DFT results

CsK2AuO2 in Pnma by r2SCAN+SOC → spin splitting of the valence band 0.00 meV, spin-splitting coefficient αVB 0.00 eV Å, SOC-induced conduction-band spin splitting 0.00 meV, conduction-band spin-splitting coefficient α 0.00 eV Å
Rb3P in P63/mmc by r2SCAN+SOC → spin splitting of the valence band 0.00 meV, spin-splitting coefficient αVB 0.00 eV Å, SOC-induced conduction-band spin splitting 0.00 meV, conduction-band spin-splitting coefficient α 0.00 eV Å
Ba3Sn2P4 in P21/c by r2SCAN+SOC → spin splitting of the valence band 0.00 meV, spin-splitting coefficient αVB 0.00 eV Å, SOC-induced conduction-band spin splitting 0.00 meV, conduction-band spin-splitting coefficient α 0.00 eV Å
CaSiO3 in Imma by r2SCAN+SOC → spin splitting of the valence band 0.00 meV, spin-splitting coefficient αVB 0.00 eV Å, SOC-induced conduction-band spin splitting 0.00 meV, conduction-band spin-splitting coefficient α 0.00 eV Å
Cs2H2SiP4O14 in P-1 by r2SCAN+SOC → spin splitting of the valence band 0.00 meV, spin-splitting coefficient αVB 0.00 eV Å, SOC-induced conduction-band spin splitting 0.00 meV, conduction-band spin-splitting coefficient α 0.00 eV Å
KNaPtH6 in P312 by r2SCAN+SOC → spin splitting of the valence band 87 meV, spin-splitting coefficient αVB 0.38 eV Å, SOC-induced conduction-band spin splitting 2 meV, conduction-band spin-splitting coefficient α 0.07 eV Å
RbNbH2Cl8 in P-1 by r2SCAN+SOC → spin splitting of the valence band 0.00 meV, spin-splitting coefficient αVB 0.00 eV Å, SOC-induced conduction-band spin splitting 0.00 meV, conduction-band spin-splitting coefficient α 0.00 eV Å
C14H14FeO7 in P21 by r2SCAN+SOC → spin splitting of the valence band 2 meV, SOC-induced conduction-band spin splitting 0.00 meV
pyrite-type RuTe2 by r2SCAN+SOC → spin splitting of the valence band 0.00 meV, spin-splitting coefficient αVB 0.00 eV Å, SOC-induced conduction-band spin splitting 0.00 meV, conduction-band spin-splitting coefficient α 0.00 eV Å
CsK2InCl6 in R3 by r2SCAN+SOC → spin splitting of the valence band 7 meV, spin-splitting coefficient αVB 0.09 eV Å, SOC-induced conduction-band spin splitting 0.00 meV
LiAgCaBr4 in Imma by r2SCAN+SOC → spin splitting of the valence band 0.00 meV, spin-splitting coefficient αVB 0.00 eV Å, SOC-induced conduction-band spin splitting 0.00 meV, conduction-band spin-splitting coefficient α 0.00 eV Å
monoclinic SrC2 by r2SCAN+SOC → spin splitting of the valence band 0.00 meV, spin-splitting coefficient αVB 0.00 eV Å, SOC-induced conduction-band spin splitting 0.00 meV, conduction-band spin-splitting coefficient α 0.00 eV Å
TlCdAsBr6 in P312 by r2SCAN+SOC → spin splitting of the valence band 37 meV, spin-splitting coefficient αVB 0.33 eV Å, SOC-induced conduction-band spin splitting 15 meV, conduction-band spin-splitting coefficient α 0.39 eV Å
C9H7ClF3NO4S in P-1 by r2SCAN+SOC → spin splitting of the valence band 0.00 meV, spin-splitting coefficient αVB 0.00 eV Å, SOC-induced conduction-band spin splitting 0.00 meV, conduction-band spin-splitting coefficient α 0.00 eV Å
CsSrZnCl5 in C2/c by r2SCAN+SOC → spin splitting of the valence band 0.00 meV, spin-splitting coefficient αVB 0.00 eV Å, SOC-induced conduction-band spin splitting 0.00 meV, conduction-band spin-splitting coefficient α 0.00 eV Å
CsLiAg2Br4 in I222 by r2SCAN+SOC → spin splitting of the valence band 0.00 meV, SOC-induced conduction-band spin splitting 0.00 meV